With HSE06, we obtain for monoclinic Sc2In2Ga3N7 (scandium indium gallium nitride) [No. 8] a volume per atom of 11 Å³/atom.

Calculations on tetragonal Sc8TeS3 [No. 107] with PET-MAD-S 1.6 (machine-learned potential) yield a Hill shear modulus of 31.67 GPa, a Hill Young's modulus E_H of 81.17 GPa, an ω_max(Γ) of the simulation cell of 290.8 cm⁻¹, a ν_VRH of 0.281, an isotropic aggregate V_P of 5.328 km/s and a polycrystalline shear wave velocity of 2.939 km/s.